DFT results

According to HSE06, BN (F-43m) has a B–N distance to the 4 nearest N neighbors of 1.56 Å and a B–N stretching force constant for the 4 nearest N neighbors of 10.5 eV/Å².